Simulation summary

We ran r2SCAN on r2SCAN+rVV10 geometries on a surface Si atom (bonded to O and 2 Si, and to I of the adsorbate; 1.6 Å below the adsorbate-free surface's top heavy atom) beside reacted SiH2I2 (split into H2ISi (on Ge) and I (on Si)) on Si₀.₅Ge₀.₅(100) with Si–OH and Ge–H on every dimer, alternating sides along the dimer row (coverage 0.82 × 10¹⁴ cm⁻²) (remark: one random arrangement of the alloy; other products may be lower) and found that its ground-state Bader charge of Si is 1.19 e and its final-state Bader charge of Si, including the core-hole charge is 0.19 e.
When Cl on C's site next to interstitial O in 4H-SiC (P63mc) (4H polytype, charge -1, on the C site with 4 Si at 1.89 Å, atom: Si with 3 C at 1.86 Å, 1 Cl at 2.31 Å and 2 Si at 2.45 to 2.46 Å, 2.3 Å from the defect) is calculated with DFT-r2SCAN, the ground-state Bader charge of Si is 2.05 e and the Bader charge difference Δq of Si (defective minus pristine crystal) is -0.68 e.